First-principles data

NbMo5, (100) film, about 8 Å thick ({111} on the underlying cubic axes), with W for the outermost Mo
functional: DFT-PBE
electron work function: 4.2 eV

L12 GaNi3, (111)-oriented surface, 8.3 Å thin film
functional: DFT-PBE
electron work function: 4.8 eV